formula, system, method, remark, result
pristine Mo(110), "C atom (bonded to 2 H, O and C; one of 3 alike) of intact adsorbed (3-aminopropyl)triethoxysilane, coverage 0.65 per nm²", r2SCAN+rVV10, -, d_min(C–H) 1.09 angstrom; largest bonded C–H distance 1.10 angstrom; bonded C–O distance 1.47 angstrom; internuclear distance of the carbon-carbon bond 1.50 angstrom; z − z(top heavy atom of the adsorbate-free surface) 3.2 angstrom
"bare NiSi (010) substrate (Pnma axes, b < a, c)", "surface Si atom (bonded to 4 Ni and Si, and to C of the adsorbate; level with the adsorbate-free surface's top heavy atom; one of 2 alike) beside intact adsorbed pyrrole, coverage 0.89 per nm²", r2SCAN on r2SCAN+rVV10 geometries, "the thin slab distorts; the surface is metastable, as it has a lower form", "atoms-in-molecules (AIM) charge on Si in the ground state 0.89 e; final-state Bader charge of Si, including the core-hole charge -0.01 e; peak-to-peak variation of the initial-state silicon 2p3/2 shift among like atoms 0.18 eV"